DFT results

1. otherwise hydrogen-terminated Si(001) 2x1 surface, reaction H2Se(g) → SeH* + H* (dissociative adsorption) at neighbouring atoms of two dimers in one row (bare Si and bare Si), in-plane supercell area 2.36 nm²: r2SCAN+rVV10 length of the new Se-Si bond in the product 2.30 Å, length of the new H-Si bond in the product 1.49 Å